Simulation summary

Within r2SCAN disordered spins, hexagonal ScCoGe (P-62m, hexagonal) (transition: Curie) is found to have a mean-field Curie temperature from disordered local moments of 348 K.
Within r2SCAN, trigonal Fe5Ge6Te6 (P-3m1, trigonal) is found to have a bulk modulus B0 of 32 GPa.
CdSe2 (Pbca) was studied in HSEsol, where its atomic volume equals 24.2 Å^3/atom.
Within r2SCAN+rVV10, monoclinic InAl5Sb6 (Cm, monoclinic) is found to have an atomic volume of 30.5 Å^3/atom.
Within r2SCAN, V2FeB2 (P4/mbm) is found to have a modulus of elasticity in shear of 202 GPa and an E of 482 GPa.
Within PBEsol, trigonal SrY5P2S4 (P-3m1, trigonal) is found to have a ΔHf of -2.04 eV per atom.
rhombohedral LuYAsTe (R3m, rhombohedral) (spin-orbit: if heavy) was studied in Ziman's formula (on r2SCAN's electron-phonon coupling, with PBEsol's spin-orbit correction), where its (1/ρ)(dρ/dT) of the phonon-limited resistivity at 300 K in r2SCAN with any SOC correction equals 0.353 % per K.
orthorhombic GeSe (Cmcm, orthorhombic) was studied in rev-vdW-DF2, where its net magnetization equals 0.00 μ_B/atom.
CaCdS2 (P3m1) was studied in r2SCAN, where its net magnetization equals 0.00 μ_B/atom.
monoclinic NaSbSe2 (C2/c, monoclinic) (carriers: both) was studied in HSE06 with spin-orbit coupling where it matters, at 300 K, where its n-type DOS effective mass md* at the HSE06 level equals 1.27 m_0 and its hole density-of-states effective mass (HSE06) equals 0.31 m_0.
Within HSE06 with spin-orbit coupling, BiCd(OH)Te2·5H2O (Cm) is found to have a HSE06+SOC band gap indirectness (E_dir − Eg) of 0.16 eV, a valence-band-edge valley splitting calculated with HSE06 of 0.000 meV and a proportion of Rashba-type spin texture at the CB edge calculated with HSE06 of 99 %.
cubic Ir4ZnAl3 (Im-3m, cubic) (spin-orbit: if heavy) was studied in the bands' velocities (r2SCAN, with PBEsol's spin-orbit correction), where its intraband plasma energy at the r2SCAN level equals 5.35 eV.
BaBiO3 (Pm-3m) was studied in r2SCAN+rVV10, where its plasma frequency along the a axis equals 4.09 eV, its b-axis plasma frequency equals 4.09 eV, its plasma frequency for light polarized along c equals 4.09 eV and its maximum directional plasma frequency ωp,max equals 4.09 eV.
orthorhombic Li4ZnP2 (I212121, orthorhombic) was studied in r2SCAN+rVV10, where its modulus of elasticity in shear equals 47 GPa and its E equals 108 GPa.
Within r2SCAN+rVV10, In2Ga2GeSiAs4 (Imm2) is found to have a ΔHf of -0.27 eV per atom.
Experimentally, GaSb (F-43m) has a thermal conductivity of 0.35 W/(cm K) (zincblende, 300 K). Within Boltzmann equation in r2SCAN+rVV10, zinc-blende GaSb (F-43m, cubic) is found to have an off-diagonal fraction κOD/κL at 300 K (BTE, r2SCAN) of 0.42 %, a highest-to-lowest directional ratio of lattice thermal conductivity κl at 300 K obtained by solving the BTE with r2SCAN force constants of 1.00, a κ_lat along the lowest-conductivity axis (T = 300 K, BTE, r²SCAN) of 37.93 W/mK, an average phonon linewidth-to-frequency ratio at 300 K from the Boltzmann transport equation with r2SCAN of 0.48 % and an average lattice thermal conductivity at 300 K (r2SCAN+rVV10) of 37.93 W/mK.